O vacancy whose neighbors include 2 N in place of 2 O, near the interface of a-Al2O3 on a-In3GaZn2O8, 0.4 Å into the amorphous In3GaZn2O8 from interface 1 / HISS (remark: one site in one model; a metastable level in HSE06; the glass itself may hold the carrier; an unsure charge correction; the same calculation in HSE06 missed its lab check) / transition level above valence band of amorphous In3GaZn2O8 (+4/+3) 2.65 eV